Calculated properties

With BLYP, we obtain for KInS$_2$ (C2/c, #15) a calculated band gap of 1.78 eV. With B3LYP, we obtain for rock-salt NaH a calculated least direct gap of 6.37 eV. Calculations on Ba$_3$InS$_4$Cl (I4/mcm, #140) with vdW-DF3-opt2 yield a formation energy of -1.94 eV/atom. With HSEsol, we obtain for ReB$_4$ (P6$_3$/mmc, #194) a volume of 7.8 Å³/atom.